Simulation summary

HgZn2S3 (P63mc) was studied in Stillinger-Weber (force field), where its shear modulus (Hill average) equals 26.94 GPa, its Young's modulus (Hill average) equals 73.15 GPa, its elastic constant C11 equals 128.2 GPa, its elastic constant C12 equals 66.73 GPa, its elastic constant C13 equals 64.01 GPa and its elastic constant C33 equals 126.5 GPa. Rh<sub>3</sub>Ir<sub>5</sub> (P4/mmm) was studied in PBEsol (remark: without LO-TO splitting), where its top optical phonon equals 221 cm⁻¹.